{"compound": "brucite (MgH2O2)", "system": "[0001], [1-100] shear strain component = +6.75%", "method": "PBE+D3(BJ)", "min. optical phonon freq. at Γ (imag. as negative) [cm⁻¹]": 277.6}